According to HSE06, a (110)-oriented slab of intermetallic MnNi2Al3 (about 8 Å thick, with In for the outermost Al) has an E_vac − EF of 4.3 eV. At the r2SCAN level, a (110)-oriented slab of intermetallic Ta3Cr (about 9 Å thick, with Mo for the outermost Cr) shows a density of electronic states g(E) within roughly 0.2 eV on either side of the Fermi level of 0.922 states/eV per atom. According to B3PW91, Sr4FeSbO8 (Cmmm) (remark: not the ground state) has a calculated largest gap near EF of 3.126 eV, a calculated energy separation between the highest filled and lowest empty states of 3.126 eV and a maximum spin magnetic moment on a single atom of 4.153 Bohr magnetons. According to optB88-vdW, a free-standing 2D crystal of tantalum selenide TaSe2 (R-3m) (4 layers) has a density of electronic states g(E) within roughly 0.2 eV on either side of the Fermi level of 0.617 states/eV per atom. According to r2SCAN, a (010) slab of indium telluride In2Te (Cmcm) (19.4 Å film) has a mean nearest-neighbour distance of 3.032 Å, a geometric slab thickness excluding atomic radii of 17.88 Å and a min. internuclear distance of 2.951 Å. At the vdW-DF2 level, a substitutional Pb impurity at the In site in hexagonal YInO3 (P63cm) (1 in 6) shows a net spin magnetic moment per cell of 0.938 Bohr magnetons and a maximum spin magnetic moment on a single atom of 0.174 Bohr magnetons. At the MACE-MPA-0 (machine-learned potential) level, Ge substituting for Sb (next to 4 Ga) in GaAlAsSb (P3m1) (1 in 9) shows a substitution energy E_sub of 0.3 eV. At the HSE06 level, a (001)-oriented slab of nickel gold silicide Ni4Au2Si7 (about 8 Å thick, with Pd for the outermost Ni) shows a density of electronic states g(E) within roughly 0.2 eV on either side of the Fermi level of 0.291 states/eV per atom.